Crystal, Space group, Functional, Mean Cr–neighbor distance (6 nearest neighbors) [Å]
Co3CrTe4Br4, P1, rVV10, 2.644